Relaxed structures from a DFT study of C on Si's site at the Si core of the basal 90° Shockley partial in SiC (P63mc)

They can include metastable forms and reference structures, such as a clean host or a free molecule. Learned potentials proposed many of the starting structures, and made any amorphous part.

The defect in the dipole's cell (C449Si447, charge +1, net moment 1 μB), relaxed in r2SCAN:
896
Lattice="19.5527 -20.1928 -1.5565 17.7566 20.1928 1.5522 0 0 12.3107" pbc="T T T"
Si 8.974 -2.388 -0.186
C 8.89 -5.507 -0.064
C 17.574 -17.965 -0.016
Si 19.368 -17.341 -0.011
C 19.452 -15.448 -0.012
Si 15.937 -14.794 -0.013
Si 21.242 -14.822 -0.012
C 15.968 -12.905 -0.013
C 21.282 -12.919 -0.014
Si 14.204 -12.275 -0.013
Si 19.512 -12.286 -0.013
Si 24.852 -12.309 -0.02
C 14.204 -10.403 -0.014
C 19.521 -10.393 -0.012
C 24.865 -10.395 -0.014
Si 12.428 -9.793 -0.015
Si 17.743 -9.764 -0.011
Si 23.084 -9.753 -0.012
Si 28.433 -9.761 -0.016
C 12.412 -7.919 -0.02
C 17.722 -7.871 -0.01
C 23.077 -7.84 -0.008
C 28.441 -7.83 -0.009
Si 8.883 -7.356 -0.036
Si 14.171 -7.283 -0.013
Si 19.491 -7.239 -0.009
Si 24.858 -7.198 -0.007
Si 30.234 -7.206 -0.016
C 14.131 -5.407 -0.009
C 19.438 -5.348 -0.006
C 24.832 -5.282 0.002
C 30.258 -5.284 -0.02
Si 10.644 -4.889 -0.02
Si 5.409 -4.814 -0.022
Si 15.875 -4.748 -0.006
Si 21.202 -4.703 -0.006
Si 32.081 -4.69 -0.012
Si 26.62 -4.626 0.032
C 10.653 -3.058 -0.009
C 5.49 -2.928 -0.02
C 15.775 -2.857 0.002
C 21.088 -2.807 -0.007
C 32.157 -2.781 -0.018
Si 13.989 -2.255 0.003
Si 3.789 -2.239 0.01
Si 19.266 -2.198 -0.003
Si 30.371 -2.111 -0.03
C 13.787 -0.367 0.028
C 19.063 -0.312 0
C 36.006 -0.303 -0.007
C 26.572 -2.69 0.094
Si 24.68 -2.08 0.063
C 4.053 -0.346 0.07
Si 5.932 0.243 0.122
Si 11.991 0.228 0.071
C 24.377 -0.143 0.172
Si 27.27 0.549 0.266
Si 9.406 0.203 1.201
C 8.072 -3.03 1.362
C 8.967 2.095 1.412
C 20.228 -17.98 1.531
Si 22.038 -17.362 1.535
C 22.118 -15.465 1.528
C 16.802 -15.433 1.525
Si 23.919 -14.85 1.521
Si 18.583 -14.807 1.525
C 13.323 -12.885 1.526
C 18.622 -12.911 1.526
C 23.953 -12.937 1.521
Si 16.856 -12.28 1.525
Si 22.178 -12.294 1.525
C 11.547 -10.417 1.523
C 16.86 -10.397 1.526
C 22.191 -10.391 1.527
C 27.539 -10.407 1.523
Si 9.771 -9.811 1.522
Si 15.084 -9.776 1.526
Si 20.409 -9.76 1.528
Si 25.76 -9.754 1.525
C 9.764 -7.947 1.51
C 15.064 -7.894 1.525
C 20.392 -7.858 1.53
C 25.762 -7.829 1.53
Si 11.529 -7.327 1.525
Si 16.825 -7.256 1.529
Si 22.168 -7.223 1.531
Si 27.549 -7.19 1.535
C 6.257 -5.459 1.515
C 11.509 -5.466 1.528
C 16.774 -5.37 1.532
C 22.121 -5.325 1.533
C 27.557 -5.268 1.548
Si 8.029 -4.879 1.456
Si 13.242 -4.788 1.529
Si 18.527 -4.725 1.533
Si 23.894 -4.674 1.535
Si 29.381 -4.655 1.533
C 2.887 -2.872 1.54
C 13.169 -2.897 1.542
C 18.414 -2.831 1.536
C 23.777 -2.778 1.537
C 29.443 -2.748 1.533
Si 6.372 -2.36 1.525
Si 11.396 -2.312 1.526
Si 16.61 -2.217 1.543
Si 21.937 -2.177 1.536
Si 33.114 -2.174 1.525
C 1.342 -0.317 1.549
C 21.694 -0.295 1.534
C 33.351 -0.281 1.497
Si 19.89 0.33 1.542
Si 35.158 0.337 1.522
Si 29.903 0.41 1.512
C 24.843 0.582 1.486
C 24.904 2.137 1.54
C 3.351 2.194 1.55
C 19.725 2.221 1.543
Si 5.181 2.797 1.543
Si 10.752 2.757 1.515
Si 16.152 2.822 1.546
Si 21.462 2.873 1.542
Si 31.856 2.896 1.54
C 5.247 4.698 1.535
C 10.687 4.66 1.53
C 16.067 4.712 1.542
C 21.393 4.75 1.545
C 31.915 4.778 1.54
Si 7.055 5.308 1.508
Si 12.469 5.315 1.539
Si 17.836 5.356 1.543
Si 23.146 5.391 1.549
Si 28.413 5.436 1.547
C 7.076 7.231 1.526
C 12.443 7.227 1.54
C 17.797 7.25 1.543
C 23.12 7.269 1.545
C 28.416 7.302 1.541
Si 10.654 7.854 1.537
Si 16.011 7.87 1.542
Si 21.341 7.883 1.543
Si 26.647 7.909 1.546
C 10.657 9.773 1.541
C 16.007 9.765 1.543
C 21.33 9.76 1.541
C 26.642 9.768 1.537
Si 14.229 10.402 1.543
Si 19.558 10.394 1.543
Si 24.867 10.379 1.539
C 24.866 12.245 1.534
C 14.251 12.309 1.546
C 19.572 12.285 1.543
Si 16.04 12.929 1.546
Si 21.348 12.896 1.541
C 16.095 14.824 1.548
C 21.389 14.778 1.542
Si 17.892 15.449 1.548
Si 27.645 -2.109 1.6
C 11.156 -0.422 1.592
C 16.395 -0.331 1.559
Si 3.151 0.302 1.567
Si 14.571 0.285 1.583
C 14.383 2.177 1.55
C 30.068 2.291 1.553
Si 26.645 2.921 1.617
C 26.643 4.787 1.568
C 18.002 17.346 1.554
Si 16.255 17.994 1.55
C 28.041 -0.226 1.713
C 6.745 -0.524 1.758
C 8.277 -0.528 2.471
C 24.463 -0.141 2.838
Si 8.808 -2.359 2.905
Si 8.882 -7.343 3.044
C 8.879 -5.483 3.019
Si 10.618 -4.833 3.049
Si 24.699 -2.081 3.006
C 30.786 -0.249 2.998
Si 22.542 0.375 3.037
Si 32.548 0.362 3.042
Si 7.941 2.719 2.971
C 7.953 4.642 3.026
C 17.569 -17.964 3.062
Si 19.364 -17.34 3.067
C 19.449 -15.447 3.065
Si 15.948 -14.781 3.065
Si 21.24 -14.821 3.065
C 15.975 -12.898 3.065
C 21.281 -12.918 3.064
Si 14.207 -12.277 3.066
Si 19.51 -12.286 3.065
Si 24.854 -12.311 3.058
C 14.206 -10.405 3.065
C 19.52 -10.393 3.067
C 24.866 -10.396 3.064
Si 12.431 -9.797 3.062
Si 17.742 -9.765 3.066
Si 23.084 -9.754 3.066
Si 28.432 -9.761 3.065
C 12.418 -7.929 3.058
C 17.721 -7.873 3.068
C 23.077 -7.84 3.069
C 28.441 -7.829 3.074
Si 14.173 -7.284 3.062
Si 19.489 -7.24 3.069
Si 24.858 -7.198 3.069
Si 30.234 -7.207 3.075
C 14.134 -5.407 3.064
C 19.436 -5.349 3.072
C 24.833 -5.284 3.068
C 30.26 -5.286 3.083
Si 5.409 -4.82 3.064
Si 15.874 -4.746 3.071
Si 21.199 -4.705 3.072
Si 32.087 -4.698 3.073
Si 26.62 -4.623 3.075
C 5.495 -2.942 3.072
C 10.576 -2.938 3.056
C 15.772 -2.853 3.079
C 21.082 -2.812 3.073
C 32.176 -2.8 3.076
C 26.573 -2.687 3.072
Si 3.785 -2.249 3.079
Si 13.98 -2.248 3.086
Si 19.263 -2.199 3.076
Si 30.406 -2.118 3.068
C 3.971 -0.35 3.109
C 13.702 -0.366 3.141
C 19.05 -0.314 3.074
C 35.995 -0.302 3.072
Si 5.766 0.24 3.145
Si 0.502 0.321 3.091
Si 17.247 0.312 3.087
C 6.067 2.131 3.066
C 11.663 2.119 3.086
C 17.071 2.204 3.083
C 22.347 2.247 3.079
C 32.7 2.254 3.072
Si 13.453 2.782 3.09
Si 18.822 2.845 3.08
Si 24.076 2.882 3.095
Si 34.481 2.871 3.073
Si 29.274 3.001 3.095
C 13.377 4.681 3.081
C 18.74 4.73 3.081
C 24.04 4.759 3.08
C 29.295 4.846 3.081
Si 9.758 5.279 3.065
Si 15.156 5.335 3.082
Si 20.497 5.375 3.082
Si 25.781 5.426 3.103
Si 31.067 5.436 3.079
C 9.757 7.209 3.075
C 15.122 7.239 3.082
C 20.462 7.26 3.081
C 25.769 7.293 3.086
Si 7.977 7.863 3.069
Si 13.332 7.86 3.081
Si 18.681 7.878 3.081
Si 23.995 7.896 3.082
Si 29.307 7.912 3.079
C 13.331 9.768 3.082
C 18.672 9.764 3.081
C 23.984 9.761 3.078
Si 11.553 10.419 3.081
Si 16.898 10.399 3.082
Si 22.212 10.386 3.08
C 11.568 12.345 3.085
C 16.919 12.297 3.084
C 22.217 12.266 3.079
Si 18.7 12.917 3.083
Si 23.99 12.866 3.072
Si 13.366 12.951 3.083
C 18.753 14.807 3.086
C 13.41 14.853 3.084
Si 20.539 15.426 3.084
Si 15.222 15.467 3.086
C 15.324 17.366 3.087
Si 18.91 17.979 3.093
Si 11.821 0.219 3.188
C 27.526 2.369 3.155
Si 27.858 0.567 3.451
Si 8.34 0.212 4.293
C 8.058 -3.009 4.495
Si 29.958 0.536 4.471
C 8.795 2.081 4.502
C 20.226 -17.978 4.605
Si 22.035 -17.359 4.609
C 22.117 -15.463 4.602
C 16.801 -15.434 4.604
Si 18.583 -14.808 4.605
Si 23.918 -14.848 4.596
C 13.321 -12.891 4.605
C 18.622 -12.912 4.605
C 23.952 -12.936 4.597
Si 16.856 -12.28 4.605
Si 22.178 -12.293 4.602
C 11.549 -10.412 4.602
C 16.859 -10.396 4.606
C 22.191 -10.391 4.605
C 27.538 -10.408 4.6
Si 9.772 -9.811 4.596
Si 15.084 -9.774 4.604
Si 20.41 -9.757 4.605
Si 25.76 -9.752 4.603
C 9.765 -7.949 4.582
C 15.063 -7.891 4.604
C 20.396 -7.854 4.607
C 25.76 -7.825 4.609
Si 11.528 -7.325 4.588
Si 16.824 -7.255 4.606
Si 22.173 -7.216 4.608
Si 27.543 -7.179 4.613
C 6.257 -5.465 4.596
C 11.508 -5.46 4.582
C 16.773 -5.37 4.61
C 22.132 -5.312 4.609
C 27.533 -5.241 4.625
Si 8.021 -4.87 4.555
Si 13.249 -4.799 4.604
Si 18.527 -4.725 4.612
Si 23.909 -4.649 4.597
Si 29.338 -4.608 4.609
C 2.89 -2.866 4.62
C 13.184 -2.919 4.614
C 18.415 -2.831 4.616
C 23.823 -2.725 4.577
C 29.333 -2.63 4.603
Si 11.416 -2.366 4.626
Si 6.376 -2.3 4.608
Si 16.613 -2.217 4.619
Si 21.954 -2.165 4.6
Si 33.124 -2.176 4.606
C 1.356 -0.317 4.639
C 16.41 -0.331 4.626
C 21.705 -0.287 4.576
C 33.345 -0.282 4.598
Si 14.597 0.287 4.642
Si 19.894 0.332 4.601
Si 35.152 0.338 4.612
Si 25.122 0.409 4.55
C 3.365 2.189 4.633
C 14.399 2.18 4.624
C 19.72 2.221 4.617
C 24.961 2.29 4.634
C 30.135 2.385 4.618
Si 10.683 2.684 4.599
Si 5.201 2.782 4.627
Si 16.161 2.825 4.622
Si 21.458 2.868 4.619
Si 31.888 2.936 4.615
C 10.654 4.619 4.61
C 5.254 4.688 4.615
C 16.072 4.714 4.62
C 21.393 4.748 4.618
C 26.663 4.83 4.647
C 31.936 4.806 4.616
Si 7.063 5.295 4.588
Si 12.451 5.295 4.616
Si 17.839 5.357 4.62
Si 23.143 5.399 4.618
Si 28.425 5.448 4.631
C 7.079 7.223 4.604
C 12.435 7.216 4.618
C 17.799 7.251 4.62
C 23.118 7.275 4.616
C 28.425 7.312 4.622
Si 10.652 7.854 4.614
Si 16.013 7.87 4.62
Si 21.341 7.885 4.619
Si 26.65 7.909 4.623
C 10.657 9.774 4.618
C 16.007 9.765 4.62
C 21.329 9.762 4.619
C 26.642 9.768 4.613
Si 14.229 10.404 4.62
Si 19.557 10.394 4.62
Si 24.868 10.38 4.615
C 14.25 12.312 4.622
C 19.571 12.284 4.621
C 24.867 12.25 4.611
Si 16.04 12.93 4.622
Si 21.347 12.896 4.619
C 16.094 14.825 4.624
C 21.388 14.777 4.62
Si 17.891 15.45 4.625
C 18.001 17.349 4.631
Si 16.251 17.994 4.628
Si 27.381 -2.07 4.669
C 6.594 -0.404 4.687
Si 3.178 0.297 4.665
Si 26.669 2.977 4.68
C 11.027 -0.536 4.837
C 26.88 -0.237 4.789
C 9.484 -0.556 5.512
Si 8.975 -2.388 5.97
C 17.575 -17.965 6.139
Si 19.368 -17.341 6.145
C 19.452 -15.448 6.144
Si 15.939 -14.794 6.142
Si 21.242 -14.822 6.143
C 15.969 -12.904 6.143
C 21.282 -12.919 6.142
Si 14.206 -12.274 6.142
Si 19.512 -12.285 6.143
Si 24.852 -12.308 6.136
C 14.204 -10.402 6.142
C 19.521 -10.392 6.144
C 24.865 -10.394 6.142
Si 12.429 -9.79 6.14
Si 17.743 -9.763 6.144
Si 23.084 -9.751 6.143
Si 28.432 -9.76 6.139
C 12.412 -7.918 6.136
C 17.722 -7.87 6.145
C 23.076 -7.837 6.147
C 28.441 -7.829 6.147
Si 8.882 -7.356 6.119
Si 14.171 -7.283 6.143
Si 19.491 -7.237 6.147
Si 24.856 -7.19 6.146
Si 30.234 -7.207 6.138
C 8.89 -5.507 6.092
C 14.132 -5.406 6.147
C 19.441 -5.346 6.149
C 24.828 -5.27 6.15
C 30.259 -5.288 6.134
Si 10.645 -4.889 6.136
Si 5.409 -4.814 6.133
Si 21.205 -4.7 6.148
Si 32.081 -4.691 6.143
C 10.653 -3.058 6.146
C 5.49 -2.928 6.136
C 21.096 -2.803 6.146
C 32.16 -2.784 6.137
Si 30.374 -2.111 6.125
C 36.004 -0.303 6.145
C 24.237 -0.249 6.077
C 30.634 -0.218 6.073
Si 22.492 0.357 6.128
Si 32.493 0.372 6.12
C 11.69 2.12 6.142
Si 7.952 2.722 6.09
C 7.957 4.646 6.125
Si 9.758 5.282 6.144
Si 7.977 7.863 6.146
Si 15.876 -4.748 6.15
Si 26.619 -4.616 6.186
C 15.777 -2.856 6.159
C 26.565 -2.679 6.244
Si 13.99 -2.255 6.16
Si 3.789 -2.239 6.165
Si 19.271 -2.196 6.152
Si 24.647 -2.103 6.161
C 13.789 -0.367 6.185
C 4.053 -0.346 6.225
C 19.066 -0.31 6.155
Si 11.993 0.228 6.227
Si 0.496 0.323 6.165
Si 17.246 0.312 6.168
C 6.098 2.14 6.183
C 17.07 2.204 6.164
C 22.345 2.249 6.151
C 32.694 2.256 6.152
C 27.513 2.35 6.224
Si 13.466 2.794 6.154
Si 18.824 2.842 6.16
Si 24.062 2.936 6.154
Si 29.267 2.947 6.173
Si 34.479 2.869 6.155
C 13.382 4.688 6.156
C 18.742 4.728 6.159
C 24.028 4.8 6.156
C 29.292 4.817 6.166
Si 15.159 5.338 6.157
Si 20.5 5.373 6.16
Si 25.781 5.443 6.178
Si 31.063 5.426 6.158
C 9.758 7.211 6.152
C 15.124 7.24 6.158
C 20.465 7.26 6.159
C 25.769 7.306 6.165
Si 13.333 7.859 6.156
Si 18.683 7.878 6.159
Si 23.993 7.898 6.159
Si 29.31 7.92 6.158
C 13.333 9.765 6.158
C 18.672 9.764 6.159
C 23.982 9.763 6.154
Si 11.555 10.414 6.158
Si 16.898 10.399 6.16
Si 22.21 10.387 6.157
C 11.573 12.333 6.162
C 16.918 12.297 6.161
C 22.217 12.266 6.157
Si 13.369 12.948 6.163
Si 18.7 12.917 6.16
Si 23.991 12.863 6.152
C 13.416 14.849 6.166
C 18.753 14.808 6.163
Si 20.539 15.429 6.162
Si 15.224 15.466 6.165
C 15.33 17.365 6.167
Si 18.912 17.979 6.173
Si 5.932 0.243 6.277
Si 27.162 0.536 6.521
Si 9.406 0.203 7.357
C 8.072 -3.03 7.517
Si 8.029 -4.879 7.612
Si 25.078 0.541 7.557
C 8.967 2.095 7.568
C 20.228 -17.98 7.687
Si 22.038 -17.362 7.69
C 22.118 -15.465 7.683
C 16.803 -15.432 7.681
Si 18.584 -14.806 7.681
Si 23.919 -14.85 7.676
C 13.324 -12.883 7.681
C 18.622 -12.91 7.681
C 23.952 -12.937 7.676
Si 16.856 -12.279 7.681
Si 22.178 -12.293 7.68
C 11.548 -10.412 7.681
C 16.86 -10.396 7.682
C 22.191 -10.39 7.682
C 27.538 -10.405 7.678
Si 9.771 -9.81 7.678
Si 15.084 -9.776 7.682
Si 20.409 -9.758 7.683
Si 25.759 -9.75 7.68
C 9.764 -7.946 7.666
C 15.064 -7.893 7.681
C 20.393 -7.857 7.685
C 25.759 -7.822 7.686
Si 11.529 -7.327 7.681
Si 16.826 -7.255 7.684
Si 22.168 -7.219 7.686
Si 27.548 -7.187 7.69
C 6.257 -5.459 7.67
C 11.509 -5.466 7.684
C 16.776 -5.369 7.688
C 22.122 -5.321 7.689
C 27.556 -5.264 7.702
Si 13.242 -4.788 7.685
Si 18.53 -4.723 7.689
Si 23.894 -4.664 7.691
Si 29.384 -4.658 7.687
C 2.887 -2.872 7.696
C 13.169 -2.897 7.697
C 18.421 -2.829 7.694
C 23.784 -2.765 7.694
C 29.453 -2.759 7.687
Si 6.372 -2.36 7.681
Si 11.396 -2.312 7.681
Si 16.615 -2.216 7.699
Si 21.945 -2.168 7.692
Si 33.116 -2.175 7.68
C 11.157 -0.422 7.748
C 1.341 -0.317 7.704
C 16.403 -0.33 7.718
C 21.706 -0.286 7.692
C 33.354 -0.281 7.652
Si 3.15 0.302 7.721
Si 14.575 0.285 7.74
Si 19.902 0.331 7.699
Si 35.159 0.337 7.677
Si 29.925 0.395 7.673
C 3.351 2.194 7.705
C 14.385 2.177 7.706
C 19.727 2.221 7.698
C 30.081 2.287 7.71
C 24.91 2.388 7.703
Si 5.181 2.797 7.699
Si 10.752 2.757 7.67
Si 16.155 2.821 7.702
Si 21.467 2.868 7.695
Si 31.858 2.895 7.696
Si 26.66 2.994 7.75
C 5.247 4.698 7.69
C 10.687 4.66 7.686
C 16.069 4.712 7.698
C 21.397 4.749 7.7
C 26.665 4.845 7.725
C 31.919 4.779 7.696
Si 7.055 5.308 7.663
Si 12.469 5.316 7.695
Si 17.838 5.355 7.698
Si 23.144 5.405 7.703
Si 28.426 5.46 7.699
C 7.076 7.232 7.682
C 12.443 7.227 7.696
C 17.799 7.25 7.698
C 23.119 7.28 7.7
C 28.425 7.321 7.696
Si 10.654 7.854 7.693
Si 16.012 7.87 7.698
Si 21.341 7.887 7.699
Si 26.651 7.915 7.701
C 10.657 9.774 7.697
C 16.007 9.764 7.699
C 21.329 9.763 7.697
C 26.643 9.773 7.692
Si 14.229 10.402 7.698
Si 19.557 10.395 7.698
Si 24.866 10.379 7.694
C 24.865 12.246 7.689
C 14.251 12.309 7.701
C 19.572 12.285 7.699
Si 16.04 12.929 7.701
Si 21.347 12.897 7.696
C 16.095 14.824 7.703
C 21.389 14.779 7.697
Si 17.892 15.449 7.703
C 18.002 17.346 7.709
Si 16.254 17.994 7.705
Si 27.662 -2.096 7.759
C 6.745 -0.524 7.913
C 28.153 -0.24 7.888
C 8.277 -0.528 8.626
Si 8.808 -2.359 9.06
Si 7.941 2.719 9.126
C 17.57 -17.964 9.219
Si 19.365 -17.34 9.223
C 19.45 -15.447 9.221
Si 15.948 -14.78 9.221
Si 21.24 -14.821 9.22
C 15.975 -12.897 9.221
C 21.281 -12.918 9.219
Si 14.207 -12.277 9.222
Si 19.511 -12.285 9.221
Si 24.854 -12.31 9.213
C 14.206 -10.405 9.222
C 19.521 -10.392 9.222
C 24.866 -10.395 9.219
Si 12.431 -9.797 9.22
Si 17.742 -9.764 9.222
Si 23.084 -9.752 9.221
Si 28.432 -9.76 9.219
C 12.418 -7.929 9.215
C 17.722 -7.871 9.223
C 23.077 -7.838 9.224
C 28.441 -7.829 9.229
Si 8.882 -7.343 9.2
Si 14.173 -7.284 9.218
Si 19.491 -7.238 9.225
Si 24.857 -7.191 9.227
Si 30.234 -7.207 9.23
C 8.879 -5.483 9.175
C 14.134 -5.407 9.22
C 19.44 -5.347 9.228
C 24.83 -5.272 9.231
C 30.262 -5.288 9.239
Si 5.409 -4.82 9.219
Si 10.618 -4.833 9.204
Si 15.875 -4.746 9.226
Si 21.204 -4.7 9.229
Si 32.088 -4.698 9.228
Si 26.622 -4.621 9.23
C 5.495 -2.942 9.227
C 10.575 -2.938 9.211
C 15.773 -2.853 9.234
C 21.094 -2.805 9.236
C 32.179 -2.802 9.232
C 26.574 -2.684 9.233
Si 3.784 -2.249 9.235
Si 13.981 -2.248 9.241
Si 19.272 -2.197 9.235
Si 24.689 -2.108 9.21
Si 30.412 -2.115 9.222
C 19.07 -0.312 9.24
C 35.996 -0.302 9.228
C 24.417 -0.226 9.188
C 30.814 -0.249 9.166
Si 0.502 0.321 9.247
Si 17.257 0.312 9.247
Si 22.564 0.367 9.212
Si 32.562 0.362 9.204
C 6.067 2.131 9.222
C 11.663 2.119 9.242
C 17.074 2.204 9.24
C 22.355 2.249 9.238
C 32.706 2.255 9.229
Si 13.453 2.782 9.245
Si 18.826 2.844 9.236
Si 24.066 2.936 9.247
Si 34.484 2.872 9.23
Si 29.277 3.002 9.241
C 7.953 4.643 9.181
C 13.377 4.681 9.236
C 18.743 4.73 9.237
C 29.298 4.85 9.234
Si 9.758 5.279 9.22
Si 15.156 5.335 9.238
Si 20.501 5.374 9.238
Si 31.07 5.438 9.234
C 9.757 7.21 9.23
C 15.122 7.239 9.237
C 20.465 7.26 9.238
C 25.77 7.308 9.244
Si 7.976 7.864 9.224
Si 13.332 7.86 9.237
Si 18.683 7.878 9.237
Si 23.993 7.899 9.241
Si 29.31 7.919 9.235
C 13.332 9.767 9.238
C 18.672 9.764 9.237
C 23.982 9.764 9.235
Si 11.553 10.418 9.236
Si 16.898 10.399 9.237
Si 22.21 10.388 9.235
C 11.568 12.344 9.24
C 16.918 12.297 9.239
C 22.217 12.267 9.235
Si 18.7 12.917 9.239
Si 23.99 12.866 9.228
Si 13.366 12.95 9.239
C 18.753 14.807 9.241
C 13.41 14.852 9.24
Si 20.539 15.426 9.239
Si 15.222 15.466 9.241
C 15.325 17.366 9.242
Si 18.91 17.979 9.249
C 3.971 -0.35 9.264
C 13.703 -0.366 9.296
Si 5.765 0.24 9.3
Si 11.822 0.219 9.343
C 27.524 2.376 9.297
C 24.031 4.8 9.254
Si 25.781 5.447 9.256
Si 27.871 0.567 9.582
Si 8.339 0.212 10.448
Si 29.97 0.541 10.62
C 9.765 -7.95 10.739
Si 11.528 -7.325 10.744
C 11.508 -5.46 10.737
Si 8.021 -4.87 10.711
C 8.057 -3.009 10.651
C 8.795 2.081 10.657
Si 7.063 5.295 10.743
C 20.227 -17.978 10.761
Si 22.036 -17.359 10.765
C 22.117 -15.463 10.758
C 16.801 -15.434 10.76
Si 18.583 -14.808 10.761
Si 23.918 -14.848 10.751
C 13.318 -12.893 10.761
C 18.621 -12.912 10.76
C 23.952 -12.936 10.752
Si 16.856 -12.28 10.761
Si 22.178 -12.293 10.757
C 11.547 -10.417 10.759
C 16.859 -10.396 10.761
C 22.191 -10.39 10.76
C 27.538 -10.407 10.755
Si 9.772 -9.812 10.753
Si 15.084 -9.774 10.76
Si 20.41 -9.757 10.761
Si 25.76 -9.752 10.758
C 15.063 -7.891 10.759
C 20.397 -7.853 10.763
C 25.76 -7.825 10.763
Si 16.825 -7.255 10.762
Si 22.174 -7.215 10.764
Si 27.544 -7.18 10.768
C 6.257 -5.465 10.752
C 16.773 -5.37 10.765
C 22.135 -5.31 10.768
C 27.534 -5.242 10.78
Si 13.248 -4.799 10.759
Si 18.527 -4.725 10.767
Si 23.912 -4.646 10.778
Si 29.339 -4.61 10.763
C 2.89 -2.866 10.775
C 13.183 -2.919 10.769
C 18.415 -2.832 10.77
C 23.832 -2.715 10.789
C 29.334 -2.63 10.759
Si 11.415 -2.366 10.781
Si 6.376 -2.3 10.763
Si 16.613 -2.217 10.773
Si 21.964 -2.166 10.773
Si 33.126 -2.175 10.762
Si 27.388 -2.087 10.826
C 6.593 -0.404 10.842
C 1.357 -0.317 10.795
C 16.411 -0.331 10.781
C 21.749 -0.285 10.766
C 33.353 -0.282 10.761
Si 3.178 0.298 10.821
Si 14.597 0.287 10.796
Si 19.912 0.333 10.774
Si 35.157 0.338 10.771
Si 25.122 0.421 10.799
C 3.365 2.189 10.789
C 14.399 2.18 10.779
C 19.725 2.221 10.776
C 24.958 2.296 10.777
C 30.134 2.39 10.772
Si 10.683 2.684 10.754
Si 5.201 2.782 10.782
Si 16.161 2.825 10.777
Si 21.462 2.868 10.774
Si 31.89 2.938 10.769
Si 26.662 2.985 10.809
C 10.654 4.62 10.765
C 5.254 4.688 10.77
C 16.072 4.714 10.775
C 21.395 4.748 10.779
C 26.662 4.833 10.8
C 31.936 4.808 10.772
Si 12.451 5.295 10.771
Si 17.839 5.357 10.775
Si 23.143 5.401 10.788
Si 28.425 5.45 10.78
C 7.079 7.224 10.759
C 12.435 7.216 10.773
C 17.799 7.251 10.775
C 23.118 7.276 10.784
C 28.425 7.312 10.776
Si 10.652 7.855 10.77
Si 16.013 7.87 10.775
Si 21.34 7.886 10.778
Si 26.65 7.91 10.781
C 10.657 9.774 10.774
C 16.007 9.765 10.776
C 21.329 9.762 10.775
C 26.642 9.768 10.771
Si 14.229 10.404 10.776
Si 19.557 10.394 10.776
Si 24.867 10.381 10.772
C 14.25 12.312 10.778
C 19.571 12.284 10.777
C 24.867 12.25 10.766
Si 16.04 12.93 10.778
Si 21.346 12.896 10.775
C 16.094 14.825 10.78
C 21.388 14.777 10.776
Si 17.891 15.45 10.781
C 18.001 17.349 10.786
Si 16.251 17.994 10.783
C 26.885 -0.242 10.947
C 11.026 -0.536 10.991
C 9.483 -0.556 11.667
C 30.622 -0.214 12.234
Si 7.952 2.723 12.245
Si 0.497 0.323 12.321
Si 17.243 0.312 12.322
Si 22.52 0.375 12.33
Si 32.493 0.373 12.278
C 6.098 2.14 12.338
C 11.689 2.121 12.297
C 17.07 2.204 12.319
C 22.345 2.249 12.315
C 32.691 2.257 12.308
Si 13.465 2.794 12.309
Si 18.823 2.843 12.316
Si 24.073 2.892 12.313
Si 34.479 2.869 12.311
Si 29.272 2.952 12.324
C 7.957 4.646 12.28
C 13.382 4.688 12.311
C 18.74 4.728 12.315
C 24.038 4.764 12.329
C 29.284 4.814 12.319
Si 9.758 5.282 12.3
Si 15.159 5.338 12.312
Si 20.497 5.374 12.316
Si 25.78 5.427 12.335
Si 31.061 5.424 12.313
C 9.758 7.211 12.307
C 15.123 7.24 12.313
C 20.462 7.259 12.315
C 25.769 7.294 12.323
Si 7.977 7.863 12.302
Si 13.333 7.859 12.311
Si 18.681 7.878 12.315
Si 23.994 7.896 12.319
Si 29.306 7.914 12.315
C 13.333 9.766 12.313
C 18.672 9.764 12.315
C 23.984 9.762 12.312
Si 11.555 10.414 12.314
Si 16.898 10.399 12.315
Si 22.211 10.386 12.313
C 11.573 12.334 12.318
C 16.918 12.297 12.317
C 22.217 12.266 12.312
Si 13.369 12.948 12.319
Si 18.7 12.917 12.316
Si 23.991 12.863 12.307
C 13.416 14.849 12.322
C 18.753 14.808 12.318
Si 20.539 15.429 12.318
Si 15.225 15.465 12.32
C 15.331 17.365 12.323
Si 18.912 17.979 12.329
C 27.497 2.338 12.367
